r2SCAN with HSE06 band edges run on ScSi on InGaP2(110) (remark: this method failed a lab check: a barrier's change between two contacts on one III–V crystal; this method failed a lab check: a barrier's change between two nitrides or other such compounds on Si or Ge) finished: electron barrier = 0.65 eV, hole barrier = 1.08 eV
r2SCAN+rVV10 run on C2/m Pt3Si(11-1) on Pnma InSbS3(001) finished: shortest distance across = 2.31 Å, interface dipole = 0.42 eV
r2SCAN meta-GGA run on V2AlC on c-BN(110) finished: interface energy = 2.37 J/m²
r2SCAN+rVV10 run on BP(110) covered by RuO2(100) (remark: this method failed a lab check: work of separation) finished: work of separation = 4.57 J/m²
r2SCAN+rVV10 run on MgO(100) covered by SrHfO3(010) finished: work of separation = 2.14 J/m², shortest distance across = 2.10 Å, interface dipole = 0.22 eV
r2SCAN+rVV10 with HSE06 band edges run on Au(100) on top of InSe(0001) (P-6m2) (remark: this method failed a lab check: a barrier's change between two metals on one substrate) finished: electron barrier = -0.02 eV, hole barrier = 1.12 eV
r2SCAN+rVV10 with HSE06 band edges run on CeO2(111)/CaCd2As2(0001) junction finished: valence offset (film less substrate) = -2.79 eV, conduction offset (film less substrate) = -0.22 eV
r2SCAN meta-GGA run on crystalline Mo3Pb on amorphous HfO2 with 2 O/nm² between them (remark: a learned potential made the glass; this method failed its lab check) finished: effective work function = 4.200 eV
r2SCAN meta-GGA run on Ti2AlN/4H-SiC(0001) Schottky junction finished: interface energy = -0.54 J/m²
r2SCAN+rVV10 run on SrGa2Te4(010) covered by ZnO(0001)A finished: work of separation = 1.05 J/m², shortest distance across = 2.37 Å, interface dipole = 1.22 eV
r2SCAN+rVV10 with HSE06 band edges run on Mo3Ga(110) on top of AgGaTe2(110) (remark: this method failed a lab check: a barrier's change between two metals on one substrate) finished: electron barrier = 0.35 eV, hole barrier = 0.71 eV
r2SCAN+rVV10 with HSE06 band edges run on LiPd(10-11) on top of ZnO(10-10) (remark: this method failed a lab check: a barrier's change between two metals on one substrate) finished: electron barrier = -0.02 eV, hole barrier = 2.54 eV